Formula, Space group, experimental value, Theory, Formation energy from the elements [eV atom⁻¹]
BeS, R3m, "BeS (zincblende, F-43m): formation enthalpy -56 kcal/mol (298.15 K, solution calorimetry)", HSE06+D3, -1.21
NaMgAl13Te20, P1, -, r²SCAN+rVV10, -0.57
BiGeTe3, R-3, -, optB86b-vdW, -0.14
Ni3CoTe8, P2/m, -, r²SCAN, -0.15
NaCaMgZrCo3Si3, P4/nmm, -, r²SCAN+rVV10, -0.50
Mo3CP, Cmcm, -, r²SCAN, -0.25
CuZr2N3, R-3m, -, r²SCAN, -1.37
BaSr9Be4Ti2N12, P21/m, -, r²SCAN, -1.15
K4MgS3, P-1, -, r²SCAN+rVV10, -1.42
α-nickel(II) molybdate, -, formation enthalpy -251.3 kcal/mol (298 K), r²SCAN+rVV10, -1.86
Hf3PdPtAuAl2Sb, P3m1, -, r²SCANh, -0.87
SrLaAlGeO6, R3, -, r²SCAN, -3.04